Calculated properties

We ran vdW-DF-C09 on the (100) surface plane of Au3 K1 Sn3 (space group Pmmn) (7.0 Å film) and found that its work function is 3.54 eV.
We ran PBEsol on the (100) surface plane of B2 C1 S3 Zr6 (space group C2/m) (15.0 Å film) and found that its work function is 3.71 eV.
We ran HSE06 on a thin film exposing the (010) face of Ru1 Ta1 (about 10 Å thick, with Cu for the outermost Ru) and found that its work function is 4.62 eV.
When the (100) surface plane of Al1 Cu1 Ni2 (space group I4/mmm) (5.6 Å film) is calculated with r2SCAN+rVV10, the work function is 4.73 eV.
We ran HSE06 on the (100) surface plane of Cd2 Ge2 Sr1 (space group I4/mmm) (6.7 Å film) and found that its work function is 3.93 eV.
When the (10-10) surface of MnIr3Al2 (space group P-3m1) (3.7 Å film) is calculated with PBEsol, the work function is 4.71 eV.
We ran BEEF-vdW on the (010) surface plane of Ni4 Pt3 (space group Immm) (8.9 Å film) and found that its work function is 5.33 eV.
When the (110) surface plane of Al1 Cu1 Pd1 Zn1 (space group P4mm) (12.9 Å film) is calculated with rev-vdW-DF2, the work function is 4.90 eV.